{"formula": "delafossite CuGaO2", "case": "Hg_Ga defect, 25% Hg", "xc": "DFT-PBEsol", "remark": "doubtful", "total magnetic moment per cell [μ_B]": 0.377, "maximum local spin moment [μ_B]": 0.046}
{"formula": "FeGa3", "sg": "P42/mnm, no. 136", "case": "Hf_Ga defect (2-fold site), 1 in 24", "xc": "DFT (LDA)", "remark": "doubtful", "total magnetic moment per cell [μ_B]": 0.217, "maximum local spin moment [μ_B]": 0.036}